First-principles data

| formula | space group | method | result | experiment |
|---|---|---|---|---|
| Cs₂SbO₆P | Cmcm, no. 63 | r²SCAN | density 4.61 g/cc; decomposition energy (negative if stable) -39 meV per atom; cohesive energy 4.59 eV atom⁻¹ | - |
| PdSeBr₂ | P1̄, no. 2 | r2SCAN+rVV10 | E_f -0.3 eV atom⁻¹ | - |
| PtK₂P₂ | Cmcm, no. 63 | an optimally tuned hybrid with spin-orbit coupling | theoretical bandgap energy 1.2 eV | - |
| Sc₂NS | P6₃/mmc, no. 194 | r²SCAN | phonon-limited resistivity at room temperature along the most conductive direction (r2SCAN) 19.27 μΩ cm; ratio of the largest to the smallest principal resistivity calculated with r2SCAN 8.29; r2SCAN electron-phonon resistivity at 77 K in the Ziman approximation 1.38 μΩ cm; phonon-limited temperature coefficient of resistivity α (r2SCAN, 300 K) 0.45 % per K; Drude mean free time of electrons at room temperature from the r2SCAN functional 12.1 fs; unscreened plasma frequency ω_p from the r²SCAN functional 3.85 eV | - |
| MoHgO₄ | C2/c, no. 15 | HSE | magnetization M 0.0 μB/atom | - |
| RhNbGe | Pnma, no. 62 | r2SCAN, from the Fermi surface | average plasma frequency ω_p 1.62 eV | - |
| ThKSe₄ | Cmmm, no. 65 | GGA-PBEsol | magnetization M 0.0 μB/atom | - |
| SrF₂ | P6̄2m, no. 189 | r2SCAN, harmonic | softest optical mode frequency at the Γ point (r2SCAN, negative for an unstable mode) 64 cm^-1; r2SCAN maximum zone-center phonon frequency without the nonanalytic correction 392 cm^-1; ω_min at cell-doubling q-points (r2SCAN, negative if imaginary) 61 cm^-1; r2SCAN most negative phonon frequency (0 if no imaginary modes) 0 cm^-1; r²SCAN maximum phonon frequency ω_max 415 cm^-1; mean vibrational frequency from the r²SCAN functional 213 cm^-1 | SrF2 (fluorite, Fm-3m): highest zone-centre phonon 383 cm⁻¹ (300 K) |